Within DFT-r2SCAN, a defect pair of hydrogen at an interstitial site and fluorine at the oxygen position in magnesia (MgO) (charge 0, C3v symmetry, local vibrational mode: the highest of 2, 2-fold degenerate) is found to have a harmonic wavenumber of 1629 cm-1, a harmonic wavenumber (from the fewer displacements used to compare functionals) of 1631 cm-1 and a harmonic wavenumber (D in place of the defect's H) of 1171 cm-1. Within r²SCAN+rVV10 with PBEsol's Born charges and ε∞, anatase TiO2:Sc,P (1 Sc and 1 P at Ti sites, 16-formula-unit cell) (minimum-energy configuration among those examined, no residual stress, sp. gr. P1, anatase parent-cell axes (a ≤ b), monodomain at constant strain and 0 K) (remark: this method missed its lab check; the cell is polar, so this may be a frozen ferroelectric's response) is found to have a mean static permittivity of 54.1, a static permittivity along a of 70.4, a static permittivity along b of 68.8 and a static permittivity along c of 23.2. Within r²SCAN+rVV10, the reaction Si-O + HF → Si-F + H-O of one molecule with one Si-O bond in glassy Na2Si2O5 (one reaction site chosen for a low transition state: 1.57 Å bond, attacked Si 4-fold coordinated by O, leaving O linked to 1 Si and 3 Na, making angles of 94°, 99° and 127° with the bond) (remark: this method missed its lab check on reaction energies; a learned potential made the glass; other bonds change too; the search is unsure in glasses with a metal; the attacked bond doesn't fully break) is found to have a reaction energy (from the free gas and the empty glass, negative if favourable) of -1.19 eV. Within PBEsol on HSE06 geometries, a defect pair of vanadium at the silicon position and gallium at the silicon position in 4H-silicon carbide (4H polytype, charge -1, spin 1/2, on the hexagonal site of Si and the quasi-cubic site of Si, about Cs symmetry, nucleus: Si with 4 C at 1.86 to 1.89 Å, 3.1 Å from the atom with the most spin, mean of 4 alike) is found to have a net spin on the atom (in its Voronoi cell) of 0.010 electrons. An In atom (bonded to 6 O at 2.10 to 2.37 Å) in a-InGaZnO (In:Ga:Zn = 5:1:6) (pristine, quenched model 5) was studied in DFT-r2SCAN (remark: such values missed their lab check, which had only other elements; a learned potential made the glass), where its quadrupole coupling C_Q of ¹¹⁵In equals -141 MHz and its field-gradient asymmetry η equals 0.58. Ga diffusion along the Σ11 [1-10] symmetric tilt boundary with a (113) boundary plane in fcc Cu was studied in RPBE (remark: the same calculation in r2SCAN missed its lab check), where its migration barrier of the pair of substitutional Ga and a vacancy on Cu sites (along [1-10]) equals 0.33 eV, its migration barrier of the pair of substitutional Ga and a vacancy on Cu sites (along [33-2]) equals 0.75 eV, its migration barrier of the Ga interstitial or interstitialcy (along [1-10]) equals 0.55 eV and its migration barrier of the Ga interstitial or interstitialcy (along [33-2]) equals 0.73 eV. Within r²SCAN+rVV10, a vacuum-separated Hf0.5Zr0.5O2 (100) slab containing 6 cation planes and constructed from the non-centrosymmetric orthorhombic structure (space group Pca2_1) (polar along c, Hf and Zr alternating plane by plane, 1×2 supercell, clean, 2 Ga replacing Hf and 1 missing O per 51 Å² cell, dopants placed in the subsurface cation layer of the face that had the lower vacuum level prior to doping) (remark: not checked against measurements; the doped film is only metastable) is found to have a mean change on doping in the bond vectors of cation layer 1 (counted from the face with the higher vacuum level before doping) of 0.06 Å, a mean change on doping in the bond vectors of cation layer 2 (counted from the face with the higher vacuum level before doping) of 0.09 Å, a mean change on doping in the bond vectors of cation layer 3 (counted from the face with the higher vacuum level before doping) of 0.22 Å, a mean change on doping in the bond vectors of cation layer 4 (counted from the face with the higher vacuum level before doping) of 0.66 Å, a mean change on doping in the bond vectors of cation layer 5 (counted from the face with the higher vacuum level before doping) of 0.74 Å and a mean change on doping in the bond vectors of cation layer 6 (counted from the face with the higher vacuum level before doping) of 0.61 Å. Nitrogen at the selenium position in zinc(II) selenide (ZnSe) (-1 charge state, excluding phonon scattering by free carriers) was studied in r²SCAN + T-matrix and Boltzmann transport (remark: this method missed its lab check on dopants that give free carriers; the defect's scattering is probably a little low), where its threshold defect concentration (lowering the lattice thermal conductivity at 300 K by 10%) equals 3.8e+19 cm⁻³ and its threshold defect concentration (lowering the lattice thermal conductivity at 300 K by 50%) equals 7.2e+20 cm⁻³. Within r²SCAN molecular dynamics, the recoil ejection of AlCl from the surface of initially bare Al(111), then modified (added Cl: 10.9 per nm²) (kick along the outward normal to the group fragment of 1 Al and 1 Cl as a whole with ligands that it shared with its neighbours, which has 7 Al-Al and 1 Cl-Al bonds to the surface and whose Al lies 5.66 Å below the highest atom, 0.83 nm² cell at 0 K, one trajectory after a recoil of 3.125 eV) is found to have a gain in potential energy (at 192.46 fs) of 2.16 eV, a gain in potential energy (at 254.79 fs) of 2.49 eV, a gain in potential energy (at 317.13 fs) of 2.43 eV, a gain in potential energy (at 367.77 fs) of 2.40 eV, a gain in potential energy (at 418.42 fs) of 2.35 eV and a gain in potential energy (at 472.96 fs) of 2.29 eV. An N atom (in H3N2; bonded to 2 H and N, and to Ga of the surface; donating an H bond to N) of the adsorbed product of the step N2H4 → NHNH2* + H* (N2H4 dissociates at a bond to H) on bare GaN(10-10) (coverage 1.01 per nm²) was studied in HSE06 ΔSCF on r²SCAN+rVV10 geometries (remark: not checked against measurements; the product may have lower forms), where its core-level N 1s binding-energy shift (relative to N bonded to 2 H and N in gaseous N2H4) equals -0.30 eV. HCOOH adsorbed on C6H6-precovered Mo(321) with 1.2 C6H6 per nm² (periodic surface cell of 1.67 square nanometres) was studied in optB88-vdW//rev-vdW-DF2 (remark: the same calculation in rev-vdW-DF2 missed its lab check on clean surfaces), where its adsorption energy (negative if bound) equals -1.83 eV. Within HSE06 at r²SCAN's lattice, a defect pair of the indium vacancy and silicon at the gallium position in CuAu-I ordered In0.5Ga0.5As (In and Ga in alternate (001) planes (the real alloy is mostly random), charge 0, C1 symmetry, local vibrational mode: the highest of 3) is found to have a harmonic wavenumber (64-site cell, one k-point) of 373 cm-1. Within BEEF-vdW on rescaled rev-vdW-DF2 geometries, inward diffusion of H at the Al-terminated γ-TiAl(110) surface (indices of the four-atom cell, 1.5 H atoms/nm², from its most stable site up to 2.15 Å deep to that 2.15 to 5 Å deep) (remark: not checked against measurements) is found to have an overall barrier (without zero-point energy) of 0.46 eV. zb-Zn0.67Mg0.33O:Hf with Hf on 4.17% of cation sites and compensating cation vacancies on 4.17% (fully relaxed, single Zn28Mg16Hf2O48 SQS) was studied in r²SCAN+rVV10 (remark: the same calculation in HSE06 missed its lab check), where its theoretical band gap (counting any defect levels) equals 1.67 eV. Within TASK on r²SCAN+rVV10 geometries, 2H-WSe2 (P63/mmc) with a substitutional Hf_W density of 6.7×10²⁰ cm⁻³ (4.17% of the W sublattice) (bulk layered host at its undoped r2SCAN+rVV10 lattice constants, regularly spaced neutral dopants, without spin-orbit effects) (remark: not checked against measurements; its carriers are neither clearly free nor bound; the valence band edge is ill-defined) is found to have a shift on doping of the lowest level into which the valence band edge splits of -0.543 eV, a spectral weight of the lowest level into which the valence band edge splits of 14 %, a shift on doping of the second-lowest level into which the valence band edge splits of 0.153 eV and a spectral weight of the second-lowest level into which the valence band edge splits of 84 %. the reaction AlH(CH3)2I* → AlH(CH3)2* + I* on Al/Cu-terminated η2-CuAl(001) (axes b < c < a) was studied in RPBE//rev-vdW-DF2, where its activation barrier from the adsorbed reactant equals 0.47 eV.